First-principles data

We ran r²SCAN+rVV10 on Br6 Cu1 K2 Rh1 (space group R-3) (spin-paired calculation) and found that its density is 4.62 g/cm³ and its cohesive energy is 3.11 eV/atom. When Mn4SiO6 (space group I-4) is calculated with r²SCAN+U, the density is 4.11 g/cm³ and the energy above competing phases is 73 meV/atom. When Cr1 Na2 O6 Tc1 (space group P2₁/c) is calculated with r²SCAN+U, the density is 4.61 g/cm³, the energy above competing phases is 110 meV/atom and the states at Fermi level is 0.04 per eV per atom. We ran r2SCAN on C1 Co2 (space group Pnnm) and found that its density is 7.98 g/cm³, its energy above competing phases is 251 meV/atom, its cohesive energy is 5.44 eV/atom and its states at Fermi level is 0.46 per eV per atom. In experiments on C1 Co2 (Pnnm), the density is 7.67 g/cm³ (X-ray density). We ran r²SCAN+U on Ca1 Fe2 O6 Sr1 (space group Imm2) and found that its density is 5.02 g/cm³, its energy above competing phases is 17 meV/atom and its states at Fermi level is 0.12 per eV per atom. We ran r2SCAN on LuNbO4 (space group P4/nbm) and found that its density is 7.86 g/cm³, its energy above competing phases is 12 meV/atom and its cohesive energy is 7.10 eV/atom. When Ge3O4F4 (space group P2/m) is calculated with r²SCAN+rVV10, the density is 5.25 g/cm³, the energy above competing phases is 34 meV/atom and the cohesive energy is 4.64 eV/atom. We ran r²SCAN+rVV10 on Bi1 In3 Te6 (space group Pm) and found that its density is 6.20 g/cm³ and its cohesive energy is 2.90 eV/atom. We ran r²SCAN+rVV10 on Cl6 Li2 Ru3 Zr6 (space group R-3) and found that its density is 5.30 g/cm³, its energy above competing phases is 273 meV/atom, its cohesive energy is 5.16 eV/atom and its states at Fermi level is 0.56 per eV per atom. We ran r²SCAN+rVV10 on Mn3 Na2 O7 (space group P-1) and found that its density is 4.04 g/cm³, its energy above competing phases is -49 meV/atom and its cohesive energy is 4.82 eV/atom. When As2 La1 Mn2 (space group I4/mmm) is calculated with r2SCAN, the density is 6.46 g/cm³, the cohesive energy is 4.17 eV/atom and the states at Fermi level is 0.408 per eV per atom. We ran r2SCAN on SrF2 (space group P4/nmm) and found that its density is 4.63 g/cm³, its energy above competing phases is 81 meV/atom and its cohesive energy is 5.34 eV/atom. Measurements on SrF2 (Fm-3m) find a cohesive energy of 5.28 eV per atom (heats of formation). Measurements on SrF2 (fluorite, Fm-3m) find a density of 4.277 g/cm³ (298 K, X-ray). We ran r2SCAN on Au1 Lu1 Te2 (space group P3m1) and found that its density is 8.65 g/cm³, its energy above competing phases is 130 meV/atom and its cohesive energy is 3.95 eV/atom. When Co3 Ga4 Zn5 (space group P4/mmm) is calculated with r2SCAN, the density is 8.15 g/cm³, the energy above competing phases is 110 meV/atom, the cohesive energy is 2.77 eV/atom and the states at Fermi level is 0.38 per eV per atom. We ran r2SCAN on Al2 Ir2 La1 (space group I4/mmm) and found that its density is 10.14 g/cm³, its energy above competing phases is 37 meV/atom, its cohesive energy is 6.00 eV/atom and its states at Fermi level is 0.54 per eV per atom. We ran r²SCAN+U on orthorhombic GdMnO₃ and found that its density is 7.41 g/cm³ and its energy above competing phases is -57 meV/atom. We ran r2SCAN on La3 Mn1 N3 (space group Cmcm) and found that its density is 6.81 g/cm³, its cohesive energy is 5.40 eV/atom and its states at Fermi level is 0.31 per eV per atom. When Si2 Te3 (space group C2/m) is calculated with r²SCAN+rVV10, the density is 4.24 g/cm³ and the cohesive energy is 3.49 eV/atom. Experiment gives Si2 Te3 (hexagonal, P-31c) a density of 4.5 g/cm³. We ran r²SCAN+rVV10 on K3 La3 S4 Te2 (space group P-3m1) and found that its density is 4.02 g/cm³, its energy above competing phases is 28 meV/atom and its cohesive energy is 4.75 eV/atom. When Br1 Hg2 Na1 O2 (space group C2/c) is calculated with r²SCAN+rVV10, the density is 7.52 g/cm³, the energy above competing phases is -18 meV/atom and the cohesive energy is 2.55 eV/atom. We ran PBE on Ir7 Sn6 (space group P-62m) and found that its density is 13.47 g/cm³, its energy above competing phases is 63 meV/atom, its cohesive energy is 5.54 eV/atom and its states at Fermi level is 0.61 per eV per atom. We ran r²SCAN+U on Cs2Ba2V3F12 (space group P-3) and found that its density is 5.02 g/cm³. When Fe1 Mn1 Na1 O3 (space group C222) is calculated with r²SCAN+U, the density is 3.82 g/cm³ and the energy above competing phases is 44 meV/atom. When Ir3BeB2 (space group P63/mmc) is calculated with r2SCAN, the density is 15.70 g/cm³, the cohesive energy is 6.52 eV/atom and the states at Fermi level is 0.38 per eV per atom. When Ba1 Cu3 O4 (space group Cmmm) is calculated with r2SCAN, the density is 5.45 g/cm³, the energy above competing phases is 4 meV/atom and the cohesive energy is 4.44 eV/atom. When Ba2 Ca1 Mo1 O6 (space group I4/m) is calculated with r2SCAN, the density is 5.70 g/cm³, the energy above competing phases is -48 meV/atom and the cohesive energy is 5.83 eV/atom. We ran r²SCAN+rVV10 on KMnP (space group P4/nmm) and found that its density is 3.11 g/cm³ and its cohesive energy is 3.34 eV/atom. When La1 Rh1 Sb1 (space group Pnma) is calculated with r2SCAN, the density is 8.56 g/cm³, the energy above competing phases is -13 meV/atom, the cohesive energy is 5.07 eV/atom and the states at Fermi level is 0.75 per eV per atom. We ran r²SCAN+rVV10 on Mo1 Nb1 O6 Sr2 (space group P6₃/mmc) and found that its density is 5.84 g/cm³, its energy above competing phases is 43 meV/atom and its cohesive energy is 6.31 eV/atom. When B2 Co1 O4 (space group Pc) is calculated with r²SCAN+U, the density is 4.06 g/cm³ and the energy above competing phases is 57 meV/atom. When Cr1 Cu3 F12 (space group R-3c) is calculated with r²SCAN+U, the density is 4.37 g/cm³. When Pt3 Y2 Zn1 (space group P6₃/mmc) is calculated with r2SCAN, the density is 12.48 g/cm³, the energy above competing phases is 38 meV/atom, the cohesive energy is 5.58 eV/atom and the states at Fermi level is 0.47 per eV per atom.